Simulation summary

1. Ta₄Cu₂O₁₁ [C2/c]: derived from AMSET without the carriers' screening of phonons (r2SCAN's bands fitted to HSE06's, with spin-orbit coupling), and from the phonons' Boltzmann equation (r2SCAN) figure of merit zT at 900 K and optimal hole doping, with κl scaled from its 300 K value 0.112
2. wurtzite MgTe: derived from AMSET without the carriers' screening of phonons (r2SCAN's bands fitted to HSE06's, with spin-orbit coupling), and from the phonons' Boltzmann equation (r2SCAN+rVV10) figure of merit zT at 900 K and optimal hole doping, with κl scaled from its 300 K value 0.225
3. MgAg₂SiTe₄ [I4̄2m]: derived from AMSET without the carriers' screening of phonons (r2SCAN's bands fitted to HSE06's, with spin-orbit coupling), and from the phonons' Boltzmann equation (r2SCAN) figure of merit zT at 900 K and optimal hole doping, with κl scaled from its 300 K value 1.754
4. Ba₃P₁₄ [P2₁/c]: derived from AMSET without the carriers' screening of phonons (r2SCAN's bands fitted to HSE06's, with spin-orbit coupling), and from the phonons' Boltzmann equation (r2SCAN) figure of merit zT at 900 K and optimal hole doping, with κl scaled from its 300 K value 0.355
5. Sc2TiO5 [Cmc21]: derived from AMSET without the carriers' screening of phonons (r2SCAN's bands fitted to HSE06's, with spin-orbit coupling), and from the phonons' Boltzmann equation (r2SCAN+U) figure of merit zT at 900 K and optimal hole doping, with κl scaled from its 300 K value 0.081
6. MgRb₂SiTe₄ [I4̄2m]: derived from AMSET without the carriers' screening of phonons (r2SCAN's bands fitted to HSE06's, with spin-orbit coupling), and from the phonons' Boltzmann equation (r2SCAN) figure of merit zT at 900 K and optimal hole doping, with κl scaled from its 300 K value 0.75
7. perovskite SnBaO₃: derived from AMSET without the carriers' screening of phonons (r2SCAN's bands fitted to HSE06's, with spin-orbit coupling), and from the phonons' Boltzmann equation (r2SCAN+rVV10) figure of merit zT at 900 K and optimal hole doping, with κl scaled from its 300 K value 0.198
8. BaKSb [P6̄2m]: derived from AMSET without the carriers' screening of phonons (r2SCAN's bands fitted to HSE06's, with spin-orbit coupling), and from the phonons' Boltzmann equation (r2SCAN+rVV10) figure of merit zT at 900 K and optimal hole doping, with κl scaled from its 300 K value 0.446
9. CdGeP₂ chalcopyrite: derived from AMSET without the carriers' screening of phonons (r2SCAN's bands fitted to HSE06's, with spin-orbit coupling), and from the phonons' Boltzmann equation (r2SCAN) figure of merit zT at 900 K and optimal hole doping, with κl scaled from its 300 K value 0.6
10. TeSe₃O [P1]: derived from AMSET without the carriers' screening of phonons (r2SCAN's bands fitted to HSE06's, with spin-orbit coupling), and from the phonons' Boltzmann equation (r2SCAN+rVV10) figure of merit zT at 900 K and optimal hole doping, with κl scaled from its 300 K value 0.7
11. In₃ScS₆ [I4₁/amd], temperature: 900, bands: hse06, carriers: holes, doping: 19: derived from AMSET without the carriers' screening of phonons (r2SCAN's bands fitted to HSE06's, with spin-orbit coupling), and from the phonons' Boltzmann equation (r2SCAN) figure of merit zT at 900 K and optimal hole doping, with κl scaled from its 300 K value 0.388
12. Zn₃TeSe₂ [Cc]: derived from AMSET without the carriers' screening of phonons (r2SCAN's bands fitted to HSE06's, with spin-orbit coupling), and from the phonons' Boltzmann equation (r2SCAN) figure of merit zT at 900 K and optimal hole doping, with κl scaled from its 300 K value 0.294